Calculated properties

- Mn$_2$Pd$_3$(105) surface (I4/mmm), slab: large: learned potential, on a structure that it relaxed and DFT didn't CO adsorption energy from a machine learning potential (structure relaxed with that potential, not DFT) -1.23 eV
- Ca$_2$Pt$_2$Al(20$\bar{1}$) surface (C2/c): learned potential, on a structure that it relaxed and DFT didn't CO adsorption energy from a machine learning potential (structure relaxed with that potential, not DFT) -1.37 eV
- Ru$_2$WSi(102) surface (P4/mmm), slab: large: learned potential, on a structure that it relaxed and DFT didn't CO adsorption energy from a machine learning potential (structure relaxed with that potential, not DFT) -1.837 eV
- Nb$_3$Al$_2$(310) surface (P4/mbm): learned potential, on a structure that it relaxed and DFT didn't CO adsorption energy from a machine learning potential (structure relaxed with that potential, not DFT) -2.91 eV
- ordered Hf$_{0.5}$Zr$_{0.5}$(10$\bar{1}$1) surface (P$\bar{6}$m2): learned potential, on a structure that it relaxed and DFT didn't CO adsorption energy from a machine learning potential (structure relaxed with that potential, not DFT) -3.78 eV
- Y$_2$ZrN$_3$(10$\bar{1}$2) surface (P$\bar{3}$m1): learned potential, on a structure that it relaxed and DFT didn't CO adsorption energy from a machine learning potential (structure relaxed with that potential, not DFT) -1.10 eV
- Fe$_3$Pd$_8$(113) surface (C2/m), slab: large: learned potential, on a structure that it relaxed and DFT didn't CO adsorption energy from a machine learning potential (structure relaxed with that potential, not DFT) -1.487 eV
- Zr$_3$AlC(010) surface (Cmcm), slab: large: learned potential, on a structure that it relaxed and DFT didn't CO adsorption energy from a machine learning potential (structure relaxed with that potential, not DFT) -3.32 eV, N$_2$ adsorption energy from a machine learning potential (structure relaxed with that potential, not DFT) -2.45 eV, ΔΔE_ads(CO − N$_2$) (relaxed and evaluated with the same ML potential, not DFT-relaxed) -0.87 eV
- CsCl-type ZrRu(110) surface: learned potential, on a structure that it relaxed and DFT didn't CO adsorption energy from a machine learning potential (structure relaxed with that potential, not DFT) -2.01 eV
- L21 Cu$_2$HfAl(110) surface: learned potential, on a structure that it relaxed and DFT didn't CO adsorption energy from a machine learning potential (structure relaxed with that potential, not DFT) -2.17 eV
- rock salt niobium monocarbide(100) surface (Fm$\bar{3}$m): learned potential, on a structure that it relaxed and DFT didn't CO adsorption energy from a machine learning potential (structure relaxed with that potential, not DFT) -0.70 eV
- NiFeV$_4$O$_{12}$(100) surface (C2), slab: large: learned potential, on a structure that it relaxed and DFT didn't CO adsorption energy from a machine learning potential (structure relaxed with that potential, not DFT) -0.729 eV
- Rh2TbSi2(001) surface (I4/mmm, No. 139): learned potential, on a structure that it relaxed and DFT didn't CO adsorption energy from a machine learning potential (structure relaxed with that potential, not DFT) -1.60 eV
- NdCo2B2 (I4/mmm), (100) surface: learned potential, on a structure that it relaxed and DFT didn't CO adsorption energy from a machine learning potential (structure relaxed with that potential, not DFT) -1.87 eV
- YRh2Si2 (I4/mmm), (001) surface, slab: large: learned potential, on a structure that it relaxed and DFT didn't CO adsorption energy from a machine learning potential (structure relaxed with that potential, not DFT) -1.784 eV
- InSb$_3$Se$_6$(10$\bar{2}$) surface (P2$_1$/m), slab: large: learned potential, on a structure that it relaxed and DFT didn't CO adsorption energy from a machine learning potential (structure relaxed with that potential, not DFT) -0.16 eV
- Hf$_3$Cu$_4$Si$_4$(121) surface (Immm): learned potential, on a structure that it relaxed and DFT didn't CO adsorption energy from a machine learning potential (structure relaxed with that potential, not DFT) -1.13 eV
- Ti$_{10}$Ga$_3$Sb$_3$(10$\bar{1}$0) surface (P$\bar{6}$2m): learned potential, on a structure that it relaxed and DFT didn't CO adsorption energy from a machine learning potential (structure relaxed with that potential, not DFT) -2.08 eV
- Zr$_2$ZnAs(100) surface (P2$_1$/m): learned potential, on a structure that it relaxed and DFT didn't CO adsorption energy from a machine learning potential (structure relaxed with that potential, not DFT) -1.38 eV
- Y$_2$Hf$_2$N$_3$(31$\bar{1}$) surface (C2/m): learned potential, on a structure that it relaxed and DFT didn't CO adsorption energy from a machine learning potential (structure relaxed with that potential, not DFT) -2.85 eV
- V$_4$CrRu(001) surface (Cmmm): learned potential, on a structure that it relaxed and DFT didn't CO adsorption energy from a machine learning potential (structure relaxed with that potential, not DFT) -2.14 eV
- Hf$_2$CuSi$_2$(20$\bar{1}$) surface (C2/m): learned potential, on a structure that it relaxed and DFT didn't CO adsorption energy from a machine learning potential (structure relaxed with that potential, not DFT) -1.02 eV
- Zr$_4$CN$_3$(01$\bar{1}$8) surface (R$\bar{3}$m): learned potential, on a structure that it relaxed and DFT didn't CO adsorption energy from a machine learning potential (structure relaxed with that potential, not DFT) -0.63 eV
- alpha-Rh$_2$As(110) surface: learned potential, on a structure that it relaxed and DFT didn't CO adsorption energy from a machine learning potential (structure relaxed with that potential, not DFT) -1.62 eV
- Zr$_2$TiRh$_3$(110) surface (P4/mmm): learned potential, on a structure that it relaxed and DFT didn't CO adsorption energy from a machine learning potential (structure relaxed with that potential, not DFT) -1.59 eV